First-principles data

Q: What does BEEF-vdW on rev-vdW-DF2 geometries give for an ordered monolayer of the phosphonic acid C6H6F9O3P (R-PO(OH)2 → RPO3H* + ½ H2, R = 1H,1H,2H,2H-perfluorohexyl) on unmodified copper (111) (2.6 molecules/nm², 1 per cell) (remark: this kind of calculation missed its lab check; such changes were mostly too negative)?
A: The ΔWF upon coating is -0.58 eV.